transition-state theory on r2SCAN+rVV10 (no better than guessing on published processes) gives the initial uptake of MoO2Cl2 after the inhibitor acetylacetone (enol) (100 Pa; a layer with a one-molecule gap in each cell wherever it stays) on bare C54-TiSi2(001) versus amorphous HfO2 with 6.7 OH per nm² (precursor at 10 Pa) (remark: this method missed its lab check on sticking probabilities; first steps on ideal surfaces, not a film's selectivity; one patch of a glass that a learned potential made; the slab has a lower form; this approach missed its lab check on selectivity; uptake on HfO2 is rough; uptake on TiSi2(001) may be too high) a decimal log of the ratio of uptake rates on TiSi$_2$(001) and on HfO$_2$ at 250 °C of 0.0 and a decimal log of the ratio of uptake rates on TiSi$_2$(001) and on HfO$_2$ at 400 °C of 0.1.